Computed values

HSE06 predicts that the (Li<sub>Ga</sub> + Sn<sub>Ga</sub>) complex in monoclinic Ga<sub>2</sub>O<sub>3</sub> (charge +1, spin 1, on the Ga site with 4 O at a mean 1.84 Å and the Ga site with 6 O at a mean 2.00 Å, about Cs symmetry, nucleus: Li with 4 O at 1.83 to 1.93 Å, part of the defect, 1.93 Å from the atom with the most spin) has a local p-channel spin population (PAW-sphere projection) of -0.002 electrons. transition-state theory on r2SCAN+rVV10 gives a lone Se atom on free-standing monolayer h-BN with a four-atom defect hole consisting of one B site and its three neighbouring sites (remark: not checked against measurements; bonds of the sheet break open; only between two bound sites, not for getting free; leaving the opening costs more; rough, by a factor of ten or more; no tunnelling) a common logarithm of the rate per second of passage over the barrier through the sheet, from where it lands, at 25 °C of -5.0, a log10 of the prefactor for crossing the barrier through the sheet in s⁻¹, from where it lands, 25 °C of 12.3, a common logarithm of the rate per second of passage over the barrier through the sheet, from where it lands, at 400 °C of 4.7 and a log10 of the prefactor for crossing the barrier through the sheet in s⁻¹, from where it lands, 400 °C of 12.3. HSE06 predicts that interstitial In in CaF2 (space group Fm-3m) (in the lowest form on its migration path) (remark: depends on the cell's size; a rival form or path lies close; not checked against measurements) has a defect relaxation volume in charge state +1 at E<sub>F</sub> = E<sub>VBM</sub> of 32.5 Å³ and a charge-state +1 relaxation volume, Fermi level pinned to the conduction band edge of 44.7 Å³. HISS gives Ag<sub>In</sub> in cubic In<sub>2</sub>O<sub>3</sub> (In site with 6 O ligands, mean bond length 2.18 Å, net spin moment 0 μB when the charge is +2 and 1 μB when it is +1) (remark: a lower electronic state was found; such values missed their lab check) a Franck–Condon shift d<sub>FC</sub> in charge state +2, from the geometry of charge state +1 of 1.03 eV, a Huang-Rhys parameter for charge state +2, from the relaxed geometry of charge state +1 of 21, an effective phonon energy at charge +2, +2/+1 configuration coordinate of 46 meV, a Franck–Condon shift d<sub>FC</sub> in charge state +1, from the geometry of charge state +2 of 1.12 eV, a Huang-Rhys parameter for charge state +1, from the relaxed geometry of charge state +2 of 27 and an effective phonon energy at charge +1, +2/+1 configuration coordinate of 38 meV.